{"compound": "Y₂Se₃", "space_group": "C2/c", "method": "r2SCAN+rVV10", "energy of formation [eV per atom]": -2.2}
{"compound": "MnTiO₃", "space_group": "R3̄c", "lab value": "MnTiO3 (hexagonal, R-3): formation enthalpy = -1359 kJ/mol (298 K)", "method": "r2SCAN+U", "energy of formation [eV per atom]": -2.8}
{"compound": "TlRuBr₆", "space_group": "C2/m", "method": "r2SCAN+rVV10", "energy of formation [eV per atom]": -0.5}
{"compound": "CdIn4P4S", "space_group": "R3m", "method": "r2SCAN+rVV10", "energy of formation [eV per atom]": -0.4}